DFT results

monoclinic Ga2 Li2 S3 Se1 in C2, monoclinic by SCAN => CBM effective mass 0.34 m_0
rhombohedral Sc2YAl2N5 (scandium yttrium aluminum nitride) in R-3m, rhombohedral by PET-MAD-S 1.6 (machine-learned potential) (remark: without LO-TO splitting) => highest optical phonon frequency at Γ 736 cm⁻¹
K4NaLi3S2Se2 in Fmm2 by PET-OMAD-S (machine-learned potential) => shear modulus (VRH average) 15.21 GPa, Young's modulus E in the Hill approximation 38.05 GPa, highest phonon frequency at q = 0 for the cell used in the calculation 369.4 cm⁻¹, enthalpy of mixing ΔH_mix from the P4mm end members K2Li2SSe and K2Na2SSe 13.74 meV per atom, Poisson's ratio (Hill) 0.251, longitudinal acoustic velocity (polycrystalline average) 4.295 km/s
trigonal Mo1 Nb1 S3 Se1 in P3m1, trigonal by HSE06+D3(BJ) (remark: without LO-TO splitting) => highest optical phonon frequency at Γ 455 cm⁻¹
Mg2CdZnO4 in I-42m by r2SCAN+D3(BJ) => static dielectric constant ε0 7.2
monoclinic Br4 S1 Se1 Sr4 in C2/m, monoclinic by vdW-DF3-opt2 => average volume per atom 32.9 Å^3/atom
monoclinic MgVBr4 (magnesium vanadium bromide) in P2/m, monoclinic by rVV10 => average volume per atom 26.3 Å^3/atom
tetragonal Ti-Zn-In compound Ti3Zn2In in P4/mmm, tetragonal by HSE06 => average volume per atom 16.6 Å^3/atom